First-principles data

formula & symmetry & theory & result & observed \\
\hline
iodine monochloride & Aem2, No. 39 & r2SCAN+D4 & density 3.87 g/cm³; energy above competing phases 44 meV/atom & ICl (P21/c): density = 3.85 g/cm³ (298 K) \\
tin tungstate & Cc, No. 9 & a calculation of effective masses (r2SCAN on HSE06's structure, without spin-orbit coupling) & hole mass in the heaviest direction 1.49 mₑ; holes' distance to the next band at their edge 1.78 eV; electrons' least distance to the next band, among the states near their edge 0.61 eV; holes' least distance to the next band, among the states near their edge 1.55 eV & - \\
SiSeS & Pna2$_1$, No. 33 & r2SCAN+rVV10 & volume 23 Å³/atom & - \\
LiScBr$_4$ & P2/c, No. 13 & rev-vdW-DF2 & net moment 0.0 μB/atom & - \\